{"compound": "Zn8N4H3F", "space_group": "C222, #21", "method": "r²SCAN", "remark": "doubtful: the cell and its end members may not have kept one structure", "ΔH_mix relative to Zn2NF (I41/amd) and Zn2NH (I41/amd) [meV/atom]": -8.424}